Calculations on CaCo2Ge2 (I4/mmm) with DFT-r2SCAN yield a 11 component of the elastic stiffness tensor in Voigt notation of 178 GPa, a 12 component of the elastic stiffness tensor in Voigt notation of 28.4 GPa, a 13 component of the elastic stiffness tensor in Voigt notation of 53.3 GPa, a 33 component of the elastic stiffness tensor in Voigt notation of 151 GPa, a 44 component of the elastic stiffness tensor in Voigt notation of 70.8 GPa and a 66 component of the elastic stiffness tensor in Voigt notation of 79.6 GPa. Calculations on SrCu2Sb2 (I4/mmm) with DFT-r2SCAN yield a product of resistivity and electron mean free path along the least favourable axis of 28.0 ×10⁻¹⁶ Ω m². With DFT-r2SCAN, we obtain for B3BeW4 (Pmm2) an occupation n_5d per W atom of 4.9, an occupied W 5d band center relative to the Fermi level of -4.06 eV, an occupation n_2p per B atom of 2.6 and an occupied B 2p band center relative to the Fermi level of -5.75 eV. With DFT-r2SCAN, we obtain for Al4O7Pb (Pmn21) a ΔHf of -2.91 eV/atom. Calculations on C4O8N8Cl4 (P21/c) with DFT-r2SCAN yield a band gap Eg neglecting spin-orbit coupling (r2SCAN) of 1.40 eV. With r²SCAN+rVV10, we obtain for Tl2CmP2S7 (C2/m) a ΔHf of -0.86 eV/atom. With DFT-r2SCAN, we obtain for Hf2N3Sc (P-3m1) a spectral position of the reflectivity minimum of 420 nm and a R_min at the reflectivity dip of 4 %. Calculations on BaAg2Au (R3m) with DFT-r2SCAN yield a modulus of rigidity of 19.6 GPa, an elastic modulus (E) of 51.8 GPa, a Poisson coefficient of 0.32, a density of 8.50 g cm⁻³, a bulk modulus under hydrostatic loading of 47.0 GPa and a universal anisotropic index of 1.1. With r²SCAN+rVV10, we obtain for Ba2HfTe4 (P21/m) a bulk elastic modulus of 25 GPa. Calculations on BaLa3 (P4/mmm) with DFT-r2SCAN yield an ε2^inter(3 eV) of 6.9 and an ε2^inter(5 eV) of 2.4. Calculations on P7Sr (P21/c) with DFT-r2SCAN yield a 44 component of the elastic stiffness tensor in Voigt notation of 24.8 GPa, a 55 component of the elastic stiffness tensor in Voigt notation of 31.8 GPa, a 66 component of the elastic stiffness tensor in Voigt notation of 31.9 GPa, a 15 component of the elastic stiffness tensor in Voigt notation of 6.4 GPa, a 25 component of the elastic stiffness tensor in Voigt notation of 6.2 GPa and a 35 component of the elastic stiffness tensor in Voigt notation of 5.3 GPa. Calculations on CrLi4O6Pb (C2) with DFT-r2SCAN yield a magnetization M of 0.00 μ_B/atom. Calculations on AgAuP4 (Cmmm) with DFT-r2SCAN yield an ε2^inter(0.5 eV) of 2.0, an ε2^inter(0.75 eV) of 12, an ε2^inter(1 eV) of 29, an ε2^inter(1.25 eV) of 25, an ε2^inter(1.5 eV) of 13 and an ε2^inter(2 eV) of 10. With DFT-r2SCAN, we obtain for ordered YAs0.2P0.8 (Immm) a CIE L* of 66, a CIELAB red-green coordinate a* of 2, a CIE b* of 1 and a chroma (C*ab) of 2. Calculations on PaO(OH)Se (P21/m) with DFT-r2SCAN yield a mean atomic volume of 13.6 Å3/atom. Calculations on CaCuFeLaO6 (Pc) with r²SCAN+U yield a first-neighbor distance r(Fe–O) of 1.90 Å, a first-neighbor distance r(Cu–O) of 1.93 Å, a first-neighbor distance r(Ca–O) of 2.38 Å and a first-neighbor distance r(La–O) of 2.42 Å. Calculations on ZrHg (P4/mmm) with DFT-r2SCAN yield a logarithmic volume derivative of the magnetic moment of 1.27 and a bulk modulus under hydrostatic loading of 109 GPa. With DFT-r2SCAN, we obtain for GaLuPd (Pnma) a real part of the relative permittivity at 633 nm of -6.5 and an imaginary part of the relative permittivity at 633 nm of 16. Calculations on NaMgAuTe2 (P2/c) with DFT-HSE06 yield a calculated band gap Eg of 1.83 eV. Calculations on CuKSSe2Ti (P21/m) with DFT-r2SCAN yield an occupation n_3p per K atom of 6.0, an occupied K 3p band center relative to the valence band maximum of -14.52 eV, an occupation n_3d per Cu atom of 9.7, an occupied Cu 3d band center relative to the valence band maximum of -2.72 eV, an occupation n_3d per Ti atom of 2.6 and an occupied Ti 3d band center relative to the valence band maximum of -3.25 eV. Calculations on AlFe6Si5 (Immm) with DFT-r2SCAN yield a mean Bader basin volume V_Bader of Fe of 11.6 Å³, a mean Bader basin volume V_Bader of Al of 3.8 Å³ and a mean Bader basin volume V_Bader of Si of 10.0 Å³. With r²SCAN+U+rVV10 shifted to the HSE06 gap, we obtain for Cl6HgInV (C2) a refractive index in the long-wavelength limit of 1.90, a high-frequency dielectric constant ε∞ of 3.61, an optical constant n at 589 nm of 1.86, a birefringence in the long-wavelength limit of 0.113, a birefringence Δn at 589 nm of 0.075 and a threshold energy for direct absorption of 1 per micrometer of 1.38 eV. Calculations on C6H12CaO12Zn (C2/c) with r²SCAN+rVV10 yield a ΔHf of -1.18 eV/atom. Calculations on BaSrZn4 (Imm2) with DFT-r2SCAN yield a ΔHf of -0.21 eV/atom.